DFT results

Formula	System	Method	Remark	Reaction energy for separately adsorbed reactants and products [eV]
the reaction Si3H8* + Cl* → SiH3SiH2SiH2* + HCl* on Ni-terminated δ-Ni2Si(100) (axes b < a < c) precovered with 5.7 Cl per nm²	1.05 nm² cell	RPBE//rev-vdW-DF2	not checked against measurements; an adsorbed state may be short-lived; it may split as it lands; an adsorbate has partly split	0.25